Simulation summary

r2SCAN+U predicts that Sr2MnFeO6 in Fm-3m has a 3d-projected electron count per Mn site in the occupied bands of 4.8, a DOS-weighted average of E − EF over occupied Mn 3d states of -3.78 eV, a 3d-projected electron count per Fe site in the occupied bands of 5.6, a DOS-weighted average of E − EF over occupied Fe 3d states of -5.72 eV, a 2p-projected electron count per O site in the occupied bands of 5.1 and a DOS-weighted average of E − EF over occupied O 2p states of -2.35 eV.

r2SCAN+rVV10 gives C14H18Br2N2 in P1 a 4p-projected electron count per Br site in the occupied bands of 5.7 and a barycentre of the filled part of the Br 4p band referenced to the valence band edge Ev of -0.27 eV.

DFT-r2SCAN predicts that Na3In3GeO8 in R-3m has a 4p-projected electron count per Ge site in the occupied bands of 1.0, a barycentre of the filled part of the Ge 4p band referenced to the valence band edge Ev of -3.53 eV, a 2p-projected electron count per O site in the occupied bands of 5.0 and a barycentre of the filled part of the O 2p band referenced to the valence band edge Ev of -1.81 eV.

r2SCAN+rVV10 predicts that Y3Ag4ScS8 in R-3m has a 4d-projected electron count per Ag site in the occupied bands of 9.9, a barycentre of the filled part of the Ag 4d band referenced to the valence band edge Ev of -2.92 eV, a 4d-projected electron count per Y site in the occupied bands of 1.8, a 3d-projected electron count per Sc site in the occupied bands of 1.5, a 3p-projected electron count per S site in the occupied bands of 4.9 and a barycentre of the filled part of the S 3p band referenced to the valence band edge Ev of -2.74 eV.

DFT-r2SCAN predicts that In4Ga3Sn in Pc has a 4p-projected electron count per Ga site in the occupied bands of 2.0, a DOS-weighted average of E − EF over occupied Ga 4p states of -3.60 eV, a 5s-projected electron count per Sn site in the occupied bands of 1.4, a DOS-weighted average of E − EF over occupied Sn 5s states of -6.70 eV, a 5p-projected electron count per Sn site in the occupied bands of 2.4 and a DOS-weighted average of E − EF over occupied Sn 5p states of -3.17 eV.

r2SCAN+rVV10 predicts that BaPd4Bi12 in Im-3 has a 6p-projected electron count per Bi site in the occupied bands of 3.2 and a DOS-weighted average of E − EF over occupied Bi 6p states of -2.89 eV.

DFT-r2SCAN gives Co2Pt in I4/mmm a 3d-projected electron count per Co site in the occupied bands of 7.7, a DOS-weighted average of E − EF over occupied Co 3d states of -2.76 eV, a 5d-projected electron count per Pt site in the occupied bands of 9.0 and a DOS-weighted average of E − EF over occupied Pt 5d states of -3.92 eV.

DFT-r2SCAN predicts that Zr2PdAu3Al2 in P3m1 has a 3p-projected electron count per Al site in the occupied bands of 2.5 and a DOS-weighted average of E − EF over occupied Al 3p states of -3.44 eV.

DFT-r2SCAN gives La2Pt3CuSi4 in P-4m2 a 5d-projected electron count per La site in the occupied bands of 2.3, a DOS-weighted average of E − EF over occupied La 5d states of -2.86 eV, a 4f-projected electron count per La site in the occupied bands of 0.2, a DOS-weighted average of E − EF over occupied La 4f states of -2.18 eV, a 5d-projected electron count per Pt site in the occupied bands of 8.9 and a DOS-weighted average of E − EF over occupied Pt 5d states of -4.29 eV.

r2SCAN+rVV10 predicts that lanthanum monotelluride in P63/mmc has a 5d-projected electron count per La site in the occupied bands of 2.2, a 4f-projected electron count per La site in the occupied bands of 0.2, a DOS-weighted average of E − EF over occupied La 4f states of -2.28 eV, a 5s-projected electron count per Te site in the occupied bands of 1.6, a DOS-weighted average of E − EF over occupied Te 5s states of -12.11 eV and a 5p-projected electron count per Te site in the occupied bands of 4.4.

DFT-r2SCAN gives paradamite (Zn2(AsO4)(OH)) a 3d-projected electron count per Zn site in the occupied bands of 9.9, a barycentre of the filled part of the Zn 3d band referenced to the valence band edge Ev of -3.94 eV, a 1s-projected electron count per H site in the occupied bands of 0.3, a barycentre of the filled part of the H 1s band referenced to the valence band edge Ev of -5.83 eV, a 4s-projected electron count per As site in the occupied bands of 0.5 and a barycentre of the filled part of the As 4s band referenced to the valence band edge Ev of -8.71 eV.

r2SCAN+rVV10 predicts that NpOI in P4/nmm has a 6d-projected electron count per Np site in the occupied bands of 1.3, a barycentre of the filled part of the Np 6d band referenced to the valence band edge Ev of -5.02 eV, a 5f-projected electron count per Np site in the occupied bands of 4.2, a barycentre of the filled part of the Np 5f band referenced to the valence band edge Ev of -0.41 eV, a 2p-projected electron count per O site in the occupied bands of 4.7 and a barycentre of the filled part of the O 2p band referenced to the valence band edge Ev of -5.22 eV.

r2SCAN+rVV10 gives ScInGeBr6 in P312 a 3d-projected electron count per Sc site in the occupied bands of 1.6, a 5s-projected electron count per In site in the occupied bands of 1.9, a barycentre of the filled part of the In 5s band referenced to the valence band edge Ev of -2.40 eV, a 5p-projected electron count per In site in the occupied bands of 0.8, a 4s-projected electron count per Ge site in the occupied bands of 2.0 and a barycentre of the filled part of the Ge 4s band referenced to the valence band edge Ev of -6.48 eV.

r2SCAN+rVV10 gives Tl2CeAcS4 in P2/m a 6d-projected electron count per Ac site in the occupied bands of 1.8, a 5f-projected electron count per Ac site in the occupied bands of 0.4, a barycentre of the filled part of the Ac 5f band referenced to the valence band edge Ev of -3.01 eV, a 3p-projected electron count per S site in the occupied bands of 4.6 and a barycentre of the filled part of the S 3p band referenced to the valence band edge Ev of -2.99 eV.

r2SCAN+rVV10 gives C14H4N4O2S2 in P21/c a 2p-projected electron count per N site in the occupied bands of 3.6, a barycentre of the filled part of the N 2p band referenced to the valence band edge Ev of -3.51 eV, a 3p-projected electron count per S site in the occupied bands of 3.1 and a barycentre of the filled part of the S 3p band referenced to the valence band edge Ev of -3.91 eV.

DFT-r2SCAN predicts that Hf3Co2Si3 in Cmcm has a 5d-projected electron count per Hf site in the occupied bands of 3.2, a DOS-weighted average of E − EF over occupied Hf 5d states of -2.53 eV, a 3d-projected electron count per Co site in the occupied bands of 8.0, a DOS-weighted average of E − EF over occupied Co 3d states of -2.12 eV, a 3p-projected electron count per Si site in the occupied bands of 3.0 and a DOS-weighted average of E − EF over occupied Si 3p states of -3.72 eV.

DFT-r2SCAN predicts that Sr2Mg3Au2 in C2/m has a 5d-projected electron count per Au site in the occupied bands of 9.8 and a DOS-weighted average of E − EF over occupied Au 5d states of -4.90 eV.

DFT-r2SCAN gives NaCdGe in Imm2 a 4d-projected electron count per Cd site in the occupied bands of 10, a DOS-weighted average of E − EF over occupied Cd 4d states of -9.50 eV, a 4s-projected electron count per Ge site in the occupied bands of 1.7, a DOS-weighted average of E − EF over occupied Ge 4s states of -8.55 eV, a 4p-projected electron count per Ge site in the occupied bands of 3.6 and a DOS-weighted average of E − EF over occupied Ge 4p states of -2.63 eV.

r2SCAN+U gives NaLa2NpO6 in P21/c a 5f-projected electron count per Np site in the occupied bands of 3.6, a barycentre of the filled part of the Np 5f band referenced to the valence band edge Ev of -1.64 eV, a 2p-projected electron count per O site in the occupied bands of 4.7 and a barycentre of the filled part of the O 2p band referenced to the valence band edge Ev of -2.94 eV.

DFT-r2SCAN gives Ba2RhAu3Sn4 in P-4m2 a 5s-projected electron count per Sn site in the occupied bands of 1.6, a DOS-weighted average of E − EF over occupied Sn 5s states of -7.41 eV, a 5p-projected electron count per Sn site in the occupied bands of 3.0 and a DOS-weighted average of E − EF over occupied Sn 5p states of -2.91 eV.

DFT-r2SCAN gives Nb4Ge2C in Pbam a 4d-projected electron count per Nb site in the occupied bands of 4.2, a DOS-weighted average of E − EF over occupied Nb 4d states of -2.54 eV, a 4s-projected electron count per Ge site in the occupied bands of 1.3, a DOS-weighted average of E − EF over occupied Ge 4s states of -9.13 eV, a 4p-projected electron count per Ge site in the occupied bands of 2.8 and a DOS-weighted average of E − EF over occupied Ge 4p states of -3.17 eV.

DFT-r2SCAN predicts that La4NiSn8 in Pmm2 has a 5s-projected electron count per Sn site in the occupied bands of 1.4, a DOS-weighted average of E − EF over occupied Sn 5s states of -7.02 eV, a 5p-projected electron count per Sn site in the occupied bands of 2.6 and a DOS-weighted average of E − EF over occupied Sn 5p states of -2.11 eV.

DFT-r2SCAN gives Y3Ni3Ga in Cmcm a 4p-projected electron count per Ga site in the occupied bands of 2.6 and a DOS-weighted average of E − EF over occupied Ga 4p states of -2.63 eV.

DFT-r2SCAN gives SnBF4 in P21/c a 2p-projected electron count per F site in the occupied bands of 5.5 and a DOS-weighted average of E − EF over occupied F 2p states of -6.19 eV.